{"formula": "tetragonal lithium silver bromide (LiAg4Br5)", "sg": "I4/m", "xc": "vdW-DF-cx", "electron effective mass m* [m0]": 0.22}
{"formula": "monoclinic magnesium zinc chloride (MgZn2Cl6)", "sg": "C2/m", "xc": "TASK", "electron effective mass m* [m0]": 1.15}
{"formula": "monoclinic GaSSeTl", "sg": "C2/m", "xc": "DFT-LDA", "remark": "doubtful: the gap is so narrow that the bands may be inverted", "electron effective mass m* [m0]": 0.21}
{"formula": "triclinic As3CdMgPPbSi", "sg": "P1", "xc": "r2SCAN meta-GGA", "remark": "doubtful", "electron effective mass m* [m0]": 0.07}
{"formula": "Al4GaP3Se3", "sg": "Pmm2", "xc": "HSEsol", "electron effective mass m* [m0]": 0.37}
{"formula": "orthorhombic barium strontium calcium fluoride (BaSrCaF6)", "sg": "Imm2", "xc": "r2SCAN meta-GGA", "electron effective mass m* [m0]": 0.54}
{"formula": "orthorhombic CGe3Si6Sn2", "sg": "Fmm2", "xc": "HSE06 hybrid DFT", "electron effective mass m* [m0]": 0.25}
{"formula": "orthorhombic AgAlSSe", "sg": "I212121", "xc": "r2SCAN meta-GGA", "electron effective mass m* [m0]": 0.21}
{"formula": "cubic SrHfIrAl intermetallic", "sg": "F-43m", "xc": "SCAN", "electron effective mass m* [m0]": 0.75}
{"formula": "K2MgCdBi2", "sg": "P-4m2", "xc": "r2SCAN meta-GGA", "electron effective mass m* [m0]": 0.06}
{"formula": "tetragonal Cs2HRbTe", "sg": "P4/mmm", "xc": "mBJ", "electron effective mass m* [m0]": 0.51}
{"formula": "orthorhombic cadmium zinc telluride (Cd2ZnTe3)", "sg": "Cmc21", "xc": "r2SCAN meta-GGA", "electron effective mass m* [m0]": 0.10}